Calculated properties

At the LDA level, a monoclinic AsF<sub>6</sub>K(010) slab [No. 12] (11.5 Å film) shows an electron affinity of 4.23 eV.